DFT results

formula  symmetry  case  theory  specific surface energy [J/m2]  expt.
tetragonal SnIn4Te5(100) surface  No. 139  8.8 Å slab  PET-OMAD-S (machine-learned potential)  0.32  -
MgCN2  R-3m  (11-20) surface, 6.5 Å film  DFT-r2SCAN  0.76  -
cubic V(001) surface  No. 223  8.9 Å slab  DFT-r2SCAN  2.85  V (bcc, Im-3m): mean surface energy = 2.5 J/m²
trigonal SnCuPdCo(11-20) surface  No. 156  5.8 Å slab  MACE-MPA-0 (machine-learned potential)  0.26  -